DFT results

rock-salt HfN(001), slab thickness = 9.1 Å / PBE / E_surf: 1.53 J/m2
Li2Bi2Se3S(100) [Imm2, no. 44], slab thickness = 5.6 Å / LDA / E_surf: 0.26 J/m2
ZrPtGe2(100) [Pmn21, no. 31], slab thickness = 8.1 Å / PET-OMat-S (machine-learned potential) / E_surf: 1.13 J/m2
ilmenite CdSnO3(11-20) [R-3, no. 148], slab thickness = 5.5 Å / MACE-MPA-0+D3(BJ) (machine-learned potential) / E_surf: 1.29 J/m2
Fe2CoNi(010) [Cm, no. 8], slab thickness = 7.5 Å / EAM (force field) / E_surf: 1.93 J/m2
ScCu3In2O6 [C2/m], (010) surface, 14.8 Å film / PBEsol / E_surf: 0.96 J/m2
InGaNSb(11-20) [R3m, no. 160], slab thickness = 5.8 Å / MACE-MPA-0 (machine-learned potential) / E_surf: 0.41 J/m2
CoCu(11-20) [R-3m, no. 166], slab thickness = 6.2 Å / PBEsol / E_surf: 2.33 J/m2
thortveitite (Sc2Si2O7), (110) face, slab thickness = 15.2 Å / LDA (remark: doubtful: it includes the strain energy of another functional's geometry) / E_surf: 1.18 J/m2
ZrTiSi4(110) [F222, no. 22], slab thickness = 4.2 Å / r2SCAN (remark: doubtful: it includes the strain energy of another functional's geometry) / E_surf: 1.79 J/m2
BaSnS2(010) [P21/c, no. 14], slab thickness = 12.0 Å / PET-OMAD-S+D3(BJ) (machine-learned potential) / E_surf: 0.45 J/m2
BaHfN2 [R3m], (11-20) surface, 9.1 Å film / r²SCAN+rVV10 (remark: doubtful: it includes the strain energy of another functional's geometry) / E_surf: 0.86 J/m2
Zr3CN(0001) [R-3, no. 148], slab thickness = 21.1 Å / PBEsol / E_surf: 2.98 J/m2
Au(111), slab thickness = 14.2 Å / PBE+D4 (remark: doubtful: it includes the strain energy of another functional's geometry) / E_surf: 1.33 J/m2 [experiment: Au (Fm-3m): mean surface energy = 1.4 J/m² (solid-vapor)]
W4Mo [Fmmm], (010) surface, 4.5 Å film / EAM (force field) / E_surf: 2.48 J/m2
cubic CsO4Cl(110) [F-43m, no. 216], slab thickness = 5.7 Å / PET-OMat-S (machine-learned potential) (remark: doubtful: the cells may differ in a second way, such as a distortion that only some of them made, so their differences needn't come from the stated change) / E_surf: 0.11 J/m2
Cd2ZnS2Se(100) [I-4m2, no. 119], slab thickness = 4.1 Å / r2SCAN / E_surf: 0.36 J/m2
MnP-type NiSi [Pnma], (100) surface, 7.7 Å film / LDA (remark: doubtful: it includes the strain energy of another functional's geometry) / E_surf: 2.56 J/m2
CsCl-type AlRu(110), slab thickness = 8.5 Å / PBEsol (remark: doubtful: it includes the strain energy of another functional's geometry) / E_surf: 2.53 J/m2
CuSn4(110) [Ccce, no. 68], slab thickness = 5.5 Å / MACE-MPA-0 (machine-learned potential) / E_surf: 0.32 J/m2
AlN(11-20), slab thickness = 4.7 Å / revPBE (remark: doubtful: it includes the strain energy of another functional's geometry) / E_surf: 2.20 J/m2
ReRu3 [P63/mmc], (0001) surface, 6.5 Å film / SevenNet-0 (machine-learned potential) / E_surf: 2.65 J/m2
Pd(111), slab thickness = 11.2 Å / PET-OMat-S (machine-learned potential) / E_surf: 1.27 J/m2 [experiment: Pd (fcc, Fm-3m): mean surface energy = 2.1 J/m²]
zinc-blende HgTe(110), slab thickness = 9.4 Å / PBE / E_surf: 0.10 J/m2